DFT results

isolated neutral Li–F atom pair, CM-frame energies, classical scattering off the repulsive wall of the lowest electronic state found; scalar-relativistic MP2 (remark: not checked against measurements; less sure, as one determinant describes the pair poorly); momentum-transfer cross section (at 1000 eV) 0.135 Å²; momentum-transfer cross section (at 3000 eV) 0.0403 Å²